1. YAl3N4 (Cm), Sc on Y's site, an ordered alloy: DFT-r2SCAN Bader charge on Sc for defect charge state q = 0 1.86 e